Calculated properties

compound & symmetry & case & functional & result \\
\hline
rhombohedral La$_5$Te$_4$I & R-3m & - & r2SCAN+rVV10 & elongation of the Wulff shape 1; equilibrium crystal shape (ECS) flatness 1.268; surface area fraction of the dominant form on the equilibrium crystal shape 62 %; weighted surface energy γ̄ (Wulff shape) 0.60 J/m²; 5 nm particle formation energy -1.528 eV per atom; particle sphericity from the Wulff construction 0.86 \\
tetragonal HfZr$_2$Ni$_4$Sb$_4$ & I-42m & - & r2SCAN & formation energy from the elements -0.71 eV per atom \\
orthorhombic Pr$_4$SbSe$_3$ & Cmmm & - & r2SCAN+rVV10 & elongation of the Wulff shape 1; equilibrium crystal shape (ECS) flatness 1.003; weighted surface energy γ̄ (Wulff shape) 0.68 J/m²; 5 nm particle formation energy -1.783 eV per atom; particle sphericity from the Wulff construction 0.81 \\
tetragonal Cu$_2$As(001) slab & P4/nmm & slab: large & BEEF-vdW, on RPBE's structures & energy of adsorption E$_{ad}$ of hydrogen at the BEEF-vdW level 0.38 eV; energy of adsorption E$_{ad}$ of oxygen at the BEEF-vdW level 0.99 eV; E$_{ads}$(H) − E$_{ads}$(O) (BEEF-vdW) -0.61 eV \\